orthorhombic germanium(II) selenide, Pt replacing Ge
functional: r2SCAN+rVV10 with HSE06 band edges
remark: spin-orbit coupling matters here, and is left out; less sure for a partly filled d or f shell
(2-/0) CTL above the VBM: 0.77 eV
(2-/0) CTL below the CBM: 0.59 eV

one adsorbed C atom on an Al(110) substrate
functional: r2SCAN+rVV10
adatom–Al bond length (shortest) at the most stable site: 2.04 Å
height above the topmost atom of the clean surface at the most stable adsorption site: 0.39 Å
QTAIM (Bader) charge at the minimum-energy site: -3.21 e
unsigned Hirshfeld spin moment of the adatom in its ground-state adsorption site: 0.00 Bohr magnetons

β-Si3N4(0001) surface terminated with 6.0 F and 6.0 NH per nm², ligand transfer F* + HBr → Br* + HF, which hands Br to a top Si atom (originally bonded to 3 N and 1 F), in-plane supercell area: 1.50 nm2
functional: r2SCAN+rVV10
zero-point energy correction to the activation barrier, relative to the adsorbed state: 0.02 eV
ΔZPE‡ (separated reactants → TS): 0.05 eV
ΔZPE_ads (before reaction): 0.03 eV
zero-point energy correction to the reaction energy, from separated reactants to separated products: 0.04 eV

P_Ru in the outermost atomic layer of Ru(10-11)
functional: rev-vdW-DF2
remark: this method missed its lab check on pure metals
substitution energy of P for Ru (P referenced to gas-phase PH3 minus 3/2 H2, Ru to solid Ru): -2.13 eV
ΔE_seg (this site minus the equivalent site at 4.4 Å depth): -2.33 eV

anatase TiO2 with 1 Sb for Ti and 1 N for O in 16 formula units, lowest arrangement found, stress-free, space group Pm
functional: LDA
remark: not checked against measurements
calculated VBM–CBM gap: 1.70 eV

amorphous HfO2 surface at a coverage of 6.7 OH per nm², Mo atom (bonded to 4 N, and to 2 O of the surface) of intact adsorbed Mo(NMe2)4, 0.84 nm⁻² coverage
functional: r2SCAN on r2SCAN+rVV10 geometries
remark: one small patch, and a learned potential made the glass; a lower magnetic state wasn't used; at best metastable, as a reacted form is lower
Bader charge on Mo in the ground state: 1.97 e
Q_Bader of Mo (final state, incl. core-hole charge): 1.76 e
ΔN_Bader of the adsorbate (core-hole state minus ground state, overestimates charge transfer): 0.23

amorphous In-Ga-Zn-O (In:Ga:Zn = 4:1:1), In atom (with a share of the trapped electrons; neighbours O at 2.01, 2.16 and 2.19 Å; nearest metal In at 2.74 Å; 4.03 Å from the defect) at interstitial H (charge -1; as a hydroxyl; nearest metals In at 2.6 Å, In at 2.7 Å, In at 2.7 Å, In at 3.0 Å and In at 3.1 Å)
functional: HSE06 on r2SCAN geometries
remark: such values missed their lab check, which had only other elements; a learned potential made the glass; it may ionize in a larger cell; metals trap two of the electrons, and in HSE06 such forms are almost never as stable as charge +1
C_Q (e²qQ/h) of ¹¹⁵In: -467 MHz
quadrupolar asymmetry parameter η_Q: 0.32

clean germanium (001) surface with a 2×1 reconstruction, reaction SbH3(g) → SbH2* + H* (dissociative adsorption; SbH2 goes to the Ge atom and H to the Sn atom) at the two atoms of one dimer (bare Ge and bare Sn), 2.56 nm² simulation cell
functional: rev-vdW-DF2//r2SCAN+rVV10
remark: not checked against measurements
binding energy before reaction (negative if bound): -0.65 eV
energy change on going from the separated reactants to the product: -1.24 eV

a single Pt adatom on W(100)
functional: r2SCAN+rVV10
remark: the slab's magnetism may be an artefact
energy change when the adatom swaps with a surface atom: 0.654 eV

a-Ga-Zn-O (cation ratio Ga:Zn = 1:5), O atom (bonded to 4 Zn; 2.88 Å from the defect) at an O vacancy holding one H (charge -1; as H on metal; the missing O was bonded to 5 Zn; nearest metals Zn at 2.0 Å, Zn at 2.0 Å, Zn at 2.2 Å, Zn at 2.4 Å and Zn at 2.5 Å)
functional: LAK on r2SCAN geometries
remark: such values missed their lab check; a learned potential made the glass; it may ionize in a larger cell; metals trap two of the electrons, and in HSE06 such forms are almost never as stable as charge +1
¹⁷O C_Q: -2.43 MHz

gaseous V(OMe)3, name: trimethoxovanadium
functional: CCSD(T)//ωB97X-D3(BJ)
remark: not checked against measurements; a large triples correction
ionisation energy (vertical): 7.20 eV
IE_ad: 6.36 eV

α-aluminum(III) oxide [R-3c], complex formed by Ca replacing Al and Ga replacing Al, 0 charge state, S = 1/2, symmetry close to C1
functional: HSE
summed spin population Σρ(Al): -0.01 electrons
summed spin population Σρ(Ca): 0.01 electrons
summed spin population Σρ(Ga): -0.01 electrons
summed spin population Σρ(O): 1.01 electrons

an adlayer of atomic N on Al/Ru-terminated RuAl(110), 1.01 nm² cell
functional: r2SCAN+rVV10//rev-vdW-DF2
remark: not checked against measurements; the slab's lower magnetic state isn't used
adlayer formation energy per adsorbate at 1.0/nm², with gas-phase N2 as the reference state: -1.06 eV
adlayer formation energy per adsorbate at 3.9/nm², with gas-phase N2 as the reference state: -0.98 eV
adlayer formation energy per adsorbate at 5.9/nm², with gas-phase N2 as the reference state: -0.74 eV
adlayer formation energy per adsorbate at 7.9/nm², with gas-phase N2 as the reference state: -0.57 eV

Si2CN4 [Aea2], Cd on Si's site
functional: HSE
ZPL (e⁻ capture at q = -1): 4.11 eV
relaxation energy for electron capture in charge state -1: 1.02 eV
average phonon energy ⟨ħω⟩ for electron trapping at a defect of charge -1: 102 meV
classical nonradiative multiphonon (NMP) barrier for electron capture in charge state -1: 2.34 eV
PL band maximum ħω_max for radiative capture of a CBM electron in charge state -1: 3.09 eV
300 K emission peak width (FWHM) for capture of a CBM electron by the -1 charge state: 0.77 eV

a-Ga-Zn-O (cation ratio Ga:Zn = 1:1), Zn atom (bonded to 4 O; 2.44 Å from the defect) at an O vacancy holding one H (charge -1; as H on metal; the missing O was bonded to 1 Ga and 3 Zn; nearest metals Zn at 1.7 Å, Ga at 1.7 Å, Zn at 1.8 Å, Zn at 2.1 Å and Zn at 3.7 Å)
functional: r²SCAN
remark: not checked against measurements; a learned potential made the glass; it may ionize in a larger cell; metals trap two of the electrons; without the cell's charged background, about 0.2 eV higher per unit of positive charge; with the core hole its sign may differ
Zn 1s BE shift (initial state only) vs. mean Zn BE of the defect-free film: -0.26 eV
initial-state Zn 1s core-level shift (CLS) from the same atom's binding energy in the pristine structure: -0.04 eV

CdTe (cadmium(II) telluride), Ge replacing Cd, M_tot = 0 μ_B at q = +2, M_tot = 1 μ_B at q = +1
functional: HSE
remark: such energies were too low in their lab check
E_em^vert (e⁻ capture, initial q = +2): 0.59 eV
E_abs for electron photoemission to the conduction band from q = +1 (vertical): 1.35 eV
E_em^vert (h⁺ capture, initial q = +1): 0.16 eV
vertical valence-band-to-defect transition energy, initial charge +2: 0.92 eV

AlN (aluminium nitride), complex formed by Mg replacing Al and Si replacing Al, charge 0, atom: N with 1 Si at 1.73 Å, 2 Al at 1.89 to 1.91 Å and 1 Mg at 2.07 Å, 1.7 Å from the defect
functional: r2SCAN ΔSCF
remark: such values missed their lab check
ΔBE(N 1s) vs. defect-free bulk: 0.17 eV
initial-state N 1s binding-energy shift with respect to the pristine crystal: 0.14 eV
final-state relaxation contribution to the N 1s BE shift from the perfect-lattice value: 0.03 eV

OH-terminated amorphous InGaZnO4 (6.9 OH nm⁻²), gain peak (mostly the umbrella of CH3 bonded to Ga) in the infrared difference spectrum (after less before, reacting groups only, field normal to the surface, 20 cm-1 line width) of the step O-GaMe2* + H2O → O-GaMe(OH)* + CH4 (earlier: GaMe3 binds at O-H and loses Me as CH4), slab model with a cell area of 1.2 nm²
functional: r2SCAN+rVV10
remark: such values missed their lab check in r2SCAN+rVV10; one small patch, and a learned potential made the glass; the product may have lower forms
harmonic frequency: 1230 cm-1

cubic GaSb (gallium(III) antimonide) [F-43m], Sb recoil, PKA bonded to 4 Ga, 144-atom supercell, T = 0 K, recoil about 3° off [111] and 68° from the direction to a bonded neighbor, impact parameter 2.3 Å with the Ga atom 4.5 Å ahead, single trajectory at a PKA energy of 11.9 eV
functional: r2SCAN molecular dynamics
distance of the primary knock-on atom (PKA) from its initial position at 78.29 fs: 2.78 Å
distance of the primary knock-on atom (PKA) from its initial position at 115.92 fs: 3.41 Å
distance of the primary knock-on atom (PKA) from its initial position at 175.92 fs: 4.09 Å
distance of the primary knock-on atom (PKA) from its initial position at 258.42 fs: 4.65 Å
distance of the primary knock-on atom (PKA) from its initial position at 385.92 fs: 5.54 Å
distance of the primary knock-on atom (PKA) from its initial position at 573.42 fs: 5.55 Å

a free-standing (010) film of 6 cation layers cut from polar orthorhombic (Pca21) ZrO2, polar axis c, at -3% biaxial strain, bare
functional: HSE06 on r2SCAN+rVV10 geometries
remark: not checked against measurements; it may have no barrier to the lower form; only metastable
surface formation energy (mean of both faces, relative to the equally strained crystal): 1.74 J/m²
ΔE vs. unstrained bulk m-phase (P21/c): 593.2 meV per cation
magnitude of the vacuum potential step across the slab: 0.05 eV

inward hopping of Cl atoms at the Ti5Si3(0001) surface with Si/Ti termination, 2.1 Cl atoms/nm², from the lowest-energy site within 2.15 Å below the surface to the lowest-energy site at a depth of 2.15–4.3 Å
functional: RPBE on rescaled rev-vdW-DF2 geometries
remark: not checked against measurements; run without spin, though it may be magnetic
overall barrier height excluding zero-point energy: 2.81 eV

β-gallium sesquioxide [C2/m], complex formed by C replacing O and the H interstitial, O site surrounded by 3 Ga atoms averaging 1.91 Å away, m_tot(q = +3) = 0 μB, m_tot(q = +2) = 1 μB, q = +3 not in its ground-state configuration
functional: HSE
remark: it has rearranged away from the named sites; one charge is never the lowest (negative U); the host also self-traps holes; such energies were too low in their lab check
E_em^vert (h⁺ capture, initial q = +2): 0.30 eV
vertical valence-band-to-defect transition energy, initial charge +3: 3.52 eV

4H-SiC [P63mc], Cl on C's site next to P on Si's site, 4H polytype, charge +1, Cs symmetry, local vibrational mode: the 3rd highest of 3, mostly of atoms other than the defect's P, in a phonon gap
functional: HSE06 at r2SCAN's lattice
remark: its lab check passed, but had no case like this
harmonic vibrational frequency: 680 cm-1

amorphous In-Ga-Zn-O (In:Ga:Zn = 1:4:1), O atom (bonded to 1 Ga and 2 Zn; 2.79 Å from the defect) at an O vacancy holding one H (charge +1; as H on metal; the missing O was bonded to 1 In, 1 Ga and 1 Zn; nearest metals Ga at 2.1 Å, Zn at 2.1 Å, In at 2.7 Å, Ga at 2.7 Å and Zn at 3.1 Å)
functional: r²SCAN
remark: such values missed their lab check; a learned potential made the glass
¹⁷O C_Q: 3.24 MHz
quadrupolar asymmetry parameter η_Q: 0.78